{"formula": "(110)-oriented Sn2GaBr5 surface", "sg": "Cmcm", "xc": "r2SCAN", "surface energy per unit area [J/m²]": 0.1}
{"formula": "AlY4Se3", "sg": "Pm-3m", "case": "point defect V(Se)^0", "xc": "r2SCAN", "vacancy-induced change in total magnetic moment [μ_B]": 0.00}
{"formula": "Sr2CO4", "sg": "Pnma", "xc": "HSE06", "calculated minimum direct band gap [eV]": 7.16}
{"formula": "KSr2SmS4", "sg": "Cmmm", "case": "neutral S vacancy", "xc": "r2SCAN", "remark": "4f moments left out", "vacancy-induced change in total magnetic moment [μ_B]": 0.00}
{"formula": "LaCo4Zn", "sg": "Cmmm", "case": "(010) surface", "xc": "RPBE", "remark": "on the Co side of (010), next to Co and La", "DFT-RPBE energy of side-by-side N2 dissociation products [eV]": 0.22}
{"formula": "LiPa3O8", "sg": "P-6", "xc": "r2SCAN", "volumetric mass density [g/cm^3]": 7.72, "energy above the convex hull of competing phases [meV/atom]": 49, "atomization energy per atom [eV/atom]": 7.27}
{"formula": "SrB2O3F2", "sg": "P31m", "xc": "r2SCAN", "atomic volume [Å³ per atom]": 10}
{"formula": "Sn15MoGe16Si32", "sg": "P-4", "xc": "r2SCAN", "volumetric mass density [g/cm^3]": 4.26, "energy above the convex hull of competing phases [meV/atom]": 155, "atomization energy per atom [eV/atom]": 4.02}